Q: What does PBE give for In8Ir3 [Pm-3m]?
A: The heat of formation is -0.1 eV atom⁻¹.

Task: estimate the HSE06 result for half-Heusler AgMgAs.
Answer: heat of formation -0.4 eV atom⁻¹

Q: What does PBE give for Ta2EuO6 [P4/mmm]?
A: The heat of formation is -3.0 eV atom⁻¹.

Task: estimate the PBE result for MgH2P2O5 [C2].
Answer: heat of formation -1.8 eV atom⁻¹